Computed values

| Crystal | Space group | System | Functional | Remark | Result |
|---|---|---|---|---|---|
| vacancy left by removing one Si atom from the Si-terminated (110) surface of B20 RhSi | - | unreconstructed surface, lowest-energy termination | RPBE + transition-state theory with r2SCAN vibrations | the same calculation in r2SCAN missed its lab check on pure metals' adatoms | log10 D_defect (cm²/s) at 300 °C, ∥ [001] -15.3; log₁₀ δD (surface mass transport, cm³/s, 100 °C, along [001], stoichiometric) -38.7; log₁₀ δD (surface mass transport, cm³/s, 300 °C, along [001], stoichiometric) -28.7; log₁₀ δD (surface mass transport, cm³/s, 400 °C, along [001], stoichiometric) -25.9 |
| [In(C9H6NO)(H2O)4]²⁺(aq) | - | octahedral, singlet, ligand bound by 1 phenolic O and 1 ring N; ligand, in any protonation state: 8-hydroxyquinolinate | B3LYP-D4/C-PCM with no outer waters | a structure keeps a stray imaginary mode | bond length from In to the ligand's phenolic O 2.119 Å; In–N(ring) bond length 2.206 angstrom; shortest In–OH2 bond length 2.217 angstrom; longest In–water bond distance 2.251 angstrom |
| Co(PF2)(PF3)2(ads) → Co(PF3)2(ads) + PF2(ads) on mixed-terminated (Al/Co) CoAl(110) | - | - | harmonic transition-state theory on RPBE//rev-vdW-DF2 | no saddle, as the path falls straight to the products | common logarithm of the rate constant of the back reaction in s⁻¹ per site, at 300 °C and unit coverages 9.4 |
| amorphous Sc2O3 | - | reaction Sc-O + H2O → Sc-OH + H-O of one molecule with one Sc-O bond, at one 2.04 Å bond picked as typical, with the attacked Sc bonded to 5 O, and the leaving O to 4 Sc at angles of 88°, 89° and 134° to the bond, before the molecule comes | r2SCAN+rVV10 | a learned potential made the glass | QTAIM charge of the attacked Sc center 2.00 e; QTAIM charge of the leaving O atom -1.42 e |
| intrinsic stacking fault on (1 1 1) with displacement vector 1/6[1 1 -2] in fcc Au | - | - | r2SCAN + Landauer transport | this method missed its lab check | resistance–area product (RA) 0.0695 fΩ m²; mean reflection coefficient for electrons 5.55 %; G/A (Landauer) 0.7977 ×10¹⁵ S/m² |
| Ir(acac)3* on Ir(111) with 5.0 O* per nm² | - | 1.61 nm² cell, acac: acetylacetonate | optB88-vdW//rev-vdW-DF2 | the same calculation in rev-vdW-DF2 missed its lab check on clean surfaces | surface binding energy of the adsorbate, Eb (negative if bound) -1.81 eV; ΔE_ads relative to the clean surface (positive = weaker adsorption) 0.41 eV |
| zinc-blende GaAs | F-43m, No. 216 | V_As-V_Ga, charge +1, spin 1/2, about Cs symmetry, nucleus: Ga with 4 As at 2.41 to 2.51 Å, 4.6 Å from the atom with the most spin, mean of 2 alike | DFT-HSE06 | sensitive to the k-mesh; rough, as it's sensitive to the k-mesh; the isotropic part lacks core polarization | gallium-69 contact hyperfine constant -17.0 MHz; b(⁶⁹Ga) (axial hf term, A∥ = a + 2b) -0.41 MHz |
| gas-phase reaction ZrBr(NMe2)3 → Zr(NMe2)3 + Br | - | - | ωB97M-V//PBE0-D3(BJ) | not checked against measurements | bond dissociation enthalpy, ΔH_298 459.0 kJ mol⁻¹; Gibbs energy change on reaction at 298 K and 1 bar 418 kJ mol⁻¹; Gibbs energy change on reaction at 500 K and 1 bar 389 kJ mol⁻¹; Gibbs energy change on reaction at 700 K and 1 bar 360 kJ mol⁻¹ |
| Li2PtGa | F-43m, No. 216 | - | RPBE + Boltzmann transport with electron-phonon scattering | the same calculation in r2SCAN missed its lab check | phonon-limited electrical resistivity at 295 K 9.74 μΩ-cm; carrier mean free path of the electrons at 295 K, as the ρλ product over the electron-phonon resistivity 9.26 nm |
| beta-Si3N4 | P63/m | Hg on Si's site, in its lowest form at each charge | DFT-HSE06 | the supercell may bias an open shell's anisotropy; not checked against measurements | Fermi level above EV at which the stable charge state changes between -1 and -2, for a hydrostatic volume change of -1.5% 1.609 eV; Fermi level above EV at which the stable charge state changes between -1 and -2, for a hydrostatic volume change of +1.5% 1.512 eV; ε(-1/-2) − E_VBM at -2% biaxial (001) strain 1.672 eV; (-1/-2) charge transition level above the VBM at -1% strain under uniaxial stress along [100], most favorable defect orientation 1.576 eV; (-1/-2) charge transition level above the VBM at +1% strain under uniaxial stress along [100], most favorable defect orientation 1.577 eV |
| diffusion of the Ti vacancy along the coincidence interface of C54 TiSi2(001) with bcc Ta(110) | - | matched at 6:15 surface cells, rotated by 10.7°, Ta strained by 1.6% and 0.2%, with a the shortest axis and c the longest | DFT-r2SCAN | this method missed its lab check; an idealized interface | defect formation energy at the boundary minus that of the same defect in bulk TiSi2 -2.38 eV |
| silicon-rich hydrogenated amorphous silicon nitride (SiN:H) with 13% H (modelled as Si52N56H16) | - | reaction Si-N + H2 → Si-H + H-N of one molecule with one Si-N bond, lowest found in a search over such bonds | r2SCAN+rVV10 | this method missed its lab check on reaction energies; the glass is a bond-switching model | net reaction energy E_rxn (reference: molecule in vacuum and empty glass matrix, negative values favorable) -0.72 eV |